Computed values

HSE06+BSE gives H6SeSBr2 in R3m (+0.5% biaxial strain in the (0001) plane) a binding energy of the lowest direct exciton of 0.742 eV, an energy of the lowest bright exciton of 4.852 eV and a refractive index at 589 nm with excitons of 2.251.

DFT (PBEsol) gives MoCrP8 in C2, no. 5 a formation energy of -0.4 eV/atom.